Calculated properties

Fr2AgSbCl6 [Fm-3m], neutral Cl vacancy defect, 30-atom host supercell by DD-r2SCANH → calculated widest gap near the Fermi level 2.174 eV, calculated gap between filled and empty levels 2.174 eV, net spin moment of the cell 1 μB, largest spin moment on one atom 0.400 μB
FrK2NbO4 [I-42m] by GGA-PBEsol → elastic Debye temperature 184.5 K
FePt3Ga [C2/c], (010) surface, 21.7 Å film by GGA-PBEsol → density of states within about 0.2 eV of the Fermi level 0.676 states/eV per atom, spin polarisation near the Fermi level -37.31 %, largest spin moment on one atom 3.110 μB
CuNO3 [R-3c] by N12 → calculated widest gap near the Fermi level 0.615 eV, calculated gap between filled and empty levels 0.615 eV
Pd2AuSi4 [R-3m], (10-11) surface, 10.0 Å film by HSE → density of states within about 0.2 eV of the Fermi level 0.262 states/eV per atom
kotulskite (PdTe) [P63/mmc] by MS0 (remark: doubtful) → density of states within about 0.4 eV of the Fermi level 0.427 states/eV per atom
Y3Rh [Pnma], (100) surface, 10.6 Å film by GGA-PBEsol → calculated band gap 0.0 eV [lab value: bulk Y3Rh (Pnma): band gap = 0 eV (a metal, no gap)]
Co5B2Si [Fmmm], neutral B-on-Co antisite defect (4-fold site), 32-atom host supercell by r²SCAN → mean outward shift of the defect site's first shell of neighbours 0.010 Å, largest shift of a host atom 0.194 Å